DFT results

InGa2Al3As4P2 (P1) was studied in GFN1-xTB (tight binding), where its highest zone-centre vibration of the computed cell equals 398.6 cm⁻¹ and its energy of mixing from InGa2Al3P6 and InGa2Al3As6 in the Cm structure equals -20.80 meV/atom. Within DFT-LDA, ordered Mg$_{0.5}$Cd$_{0.5}$S$_{0.25}$Se$_{0.25}$Te$_{0.5}$ (Pmm2) (remark: doubtful) is found to have a highest zone-centre vibration of the computed cell of 332.4 cm⁻¹.